Simulation summary

formula, symmetry, system, theory, remark, ionization energy [eV]
(101) BiAgF4 surface, No. 123, slab thickness = 9.8 Å, r²SCAN, -, 6.30
Al2Mg2S2Se3, -, "neutral vacant Se site (3-fold site) in a sheet, 36-atom simulation cell", GGA-PBEsol, -, 4.81
(010) HfCu2Tl2S4 surface, No. 12, slab thickness = 3.7 Å, DFT-LDA, -, 5.43
(110) HfCu2Se3 surface, No. 12, slab thickness = 7.5 Å, HSE, -, 5.94
BeZnS2, Cm, "(010) surface, 3.6 Å film", BEEF-vdW, -, 6.72
(010) Ga3InPSb3 surface, No. 1, slab thickness = 4.3 Å, GGA-PBEsol, -, 4.99
LaFI2, No. 194, "2D sheet, 2 monolayers", rev-vdW-DF2, -, 6.57
CdHg4ZnS6, Cm, "(010) surface, 12.2 Å film", HSE, -, 6.34
(100) Si3Ge2Sn surface, No. 119, 4.0 Å thick hydrogen-passivated film, HSE, -, 4.96
Ge3As2P, No. 12, "2D sheet, 2 monolayers", DFT-LDA, -, 5.16
NaO (disodium peroxide), No. 64, "(110)-oriented surface, slab thickness = 10.7 Å", N12-SX, -, 4.16
(010) GaSc4N5 surface, No. 71, slab thickness = 6.7 Å, r²SCAN, -, 3.93
Pb3SnSe2Te2, Cm, "(010) surface, 4.4 Å film", GGA-PBEsol, -, 4.60
wolframite-type FeVO4, P2/c, "(001) surface, 4.8 Å film", r²SCAN, not the ground state, 7.70
(111) MnRb2I6 surface, No. 225, slab thickness = 6.4 Å, r²SCAN, -, 5.78
SnSi3, Pmmn, "(100) surface, 10.1 Å film, hydrogen-capped", r²SCAN, -, 4.82
In5N2AsSb2, Cm, "(010) surface, 4.0 Å film", HSE, -, 5.52
ScIn3S6, P21/m, "(010) surface, 3.8 Å film", r2SCAN+D3(BJ)-ATM, -, 6.69
Sn2ZrS2Se4, -, 2D sheet, SCAN+rVV10, doubtful, 6.37
BeCd3S2Te2, R3m, "(11-20) surface, 6.3 Å film", r²SCAN, -, 5.84
SnGe3, Pmm2, "(110) surface, 10.6 Å film, hydrogen-capped", r²SCAN, -, 4.65
Si2Se, No. 63, "2D sheet, 3 monolayers", r²SCAN, -, 4.77
(10-10) CrTl2NaCl6 surface, No. 164, slab thickness = 6.0 Å, r2SCAN+SOC, -, 6.51
(001) IrAsTe surface, No. 14, slab thickness = 12.4 Å, GGA-PBEsol, -, 4.77